First-principles data

r2SCAN+D3(BJ)-ATM predicts that zirconium(IV) selenide [R-3m, #166] has an average electron effective mass of 0.42 mₑ.

PBEsol gives ZrNiSi2 [Cmcm, #63] a formation energy per atom of -0.84 eV/atom.

LDA predicts that a (110) slab of Ca3Pd2Ag [P4/mmm, #123] (7.5 Å thick film) has a calculated E_gap of 0.00 eV.

HSE06 gives Ti_Ta in MgTaNi2 [P4/mmm, #123] (1 in every 8 substituted) (remark: doubtful: it includes the strain energy of another functional's geometry) a substitution energy E_sub of -0.61 eV.